Computed values

Crystal  Space group  Case  Method  Remark  Result
KWO3  P63/mmc, No. 194  -  r²SCAN+rVV10  -  average volume per atom 12.8 Å^3/atom
AgPbRu2O7  Imma, No. 74  (101) surface plane  DFT (r2SCAN)  -  specific surface energy 0.98 J m-2
TaIr4Ge  I4/mmm, No. 139  -  DFT (r2SCAN)  -  theoretical electronic band gap 0.00 eV
FeNiSn  F-43m, No. 216  -  DFT (r2SCAN)  -  ρ 7.83 g cm⁻³; formation energy with respect to competing phases 150 meV/atom; crystal binding energy relative to isolated atoms 4.18 eV atom⁻¹; DOS at E_F 0.45 per eV per atom
Pt3Cu4Be16Ge  P-43m, No. 215  -  DFT (r2SCAN)  -  bulk elastic modulus 163 GPa
InTi8Sn7F48  P4/mmm  -  DFT (r2SCAN)  -  ΔH_f -3.16 eV atom⁻¹
W2NiPt3  Pma2, No. 28  -  DFT (r2SCAN)  -  ΔH_f -0.27 eV atom⁻¹
CaAs2O6  P-31m, No. 162  -  DFT (r2SCAN)  -  bulk elastic modulus 133 GPa
Ni5Be6  Immm, No. 71  -  DFT (r2SCAN)  -  rigidity modulus 92 GPa; tensile modulus 234 GPa
NaGdGe38Se8S32  P1  -  DFT (r2SCAN)  -  ρ 4.19 g cm⁻³; formation energy with respect to competing phases 70 meV/atom; crystal binding energy relative to isolated atoms 3.65 eV atom⁻¹
Sc12Ti12Ta8C31  Pm-3m, No. 221  (100) surface plane  DFT (r2SCAN)  -  specific surface energy 1.63 J m-2
BiFeO4  P2/c, No. 13  -  r²SCAN+U  -  ΔH_f -1.28 eV atom⁻¹
Sc3Ta3Ru8Sn2  Pm-3m, No. 221  -  r²SCAN+rVV10  -  bulk elastic modulus 223 GPa
CaZr2ON2  P4/nmm, No. 129  -  DFT (r2SCAN)  -  rigidity modulus 127 GPa; tensile modulus 312 GPa
Li2BaSrP2  Pnnm, No. 58  -  hybrid DFT (HSE06)  -  average volume per atom 23.8 Å^3/atom
W7Mo4Tc2Pb  Cmcm, No. 63  -  r²SCAN+rVV10  -  ΔH_f 0.04 eV atom⁻¹
LiZr3Al2N  Fd-3m, No. 227  -  DFT (r2SCAN)  the magnetic order is undecided  largest atomic magnetic moment 0.06 Bohr magnetons; μ_0M_s 0.05 T; absolute spin polarisation at the Fermi level 22 %; energy advantage of parallel spin alignment over the best alternative arrangement 0.0 meV per magnetic atom
Mg2ZnTeSe2  Imm2, No. 44  -  r²SCAN+rVV10  -  average volume per atom 26.9 Å^3/atom
GdCuO2  R-3m  -  hybrid DFT (HSE06)  -  net magnetization 0.00 μB per atom
YMnSi  P4/nmm, No. 129  -  SCAN  -  theoretical electronic band gap 0.00 eV
Y2Ir  Pnnm  -  DFT (r2SCAN)  -  bulk elastic modulus 85 GPa
Sr3SnO  P63/mmc, No. 194  -  hybrid DFT (HSE06)  -  ΔH_f -1.54 eV atom⁻¹
HfPd2Zn2  I4/mmm  -  DFT-PBEsol  -  rigidity modulus 47 GPa; tensile modulus 127 GPa
Th5Be4Ga2Si5  P-6m2, No. 187  -  DFT (r2SCAN)  -  average volume per atom 19.9 Å^3/atom